Computed values

With r²SCAN, we obtain for orthorhombic NiCu₆Zn₅ [Immm, #71] a bulk resistivity times mean free path along the axis where the product is largest of 10.6 ×10⁻¹⁶ Ω m².
Calculations on triclinic BiRuO₅ [P1, #1] with HSE06 yield a computed energy band gap of 1.1 eV.
Calculations on monoclinic La₆SbAs₃Se₂ [C2/m, #12] with r2SCAN+rVV10 yield a normalized first moment of the occupied Sb 5p projected density of states about E_F of -2.28 eV, an As 4s orbital occupancy per atom of 1.5, a normalized first moment of the occupied As 4s projected density of states about E_F of -10.51 eV, an As 4p orbital occupancy per atom of 3.8, a normalized first moment of the occupied As 4p projected density of states about E_F of -2.54 eV and a Se 4p orbital occupancy per atom of 4.6.
With r²SCAN, we obtain for Sr3Ag9Ga2 [Immm] a volume per atom of 22 Å³ per atom.
Calculations on Ce2BeS4 [P21/m] with r²SCAN yield a hole band mass in a direction inclined at 5° to [001] of 33 m0.
With r²SCAN, we obtain for Gd3GaN [Pm-3m] a m(Gd) of 7.00 μB, a m(Ga) of -0.22 μB and a m(N) of -0.15 μB.
With r²SCAN, we obtain for tetragonal RuRh₅Pd₂ [I4/mmm, #139] a volume per atom of 14 Å³ per atom.
Calculations on triclinic Ba₂BiO₄ [P1, #1] with r²SCAN yield a B_0 of 90 GPa.
With r²SCAN, we obtain for monoclinic PtAg₂Au₆ [C2/m, #12] a V_zz at the Ag nucleus of -2.42 ×10²¹ V/m² and an asymmetry parameter η of the Ag EFG tensor of 0.42.
Calculations on LiV4O10 [P1] with r2SCAN+U shifted to the HSE06 gap yield a computed energy difference ΔE (absorption onset minus band gap) of 0.11 eV, a direct optical absorption onset E_onset at 10 μm⁻¹ of 3.47 eV, a direct optical absorption coefficient α at λ = 589 nm of 0.00 per μm and a photovoltaic efficiency limit of a 0.5 μm film from direct optical transitions of 9.1 %.
With r²SCAN, we obtain for cubic ScIr₃B [Pm-3m, #221] an optical dielectric constant (real part, 633 nm) of 14 and an imaginary part of the dielectric constant at a wavelength of 633 nm of 12.
Calculations on Fr4CrPo4 [I-42m] with r2SCAN+rVV10 yield a volume per atom of 52 Å³ per atom.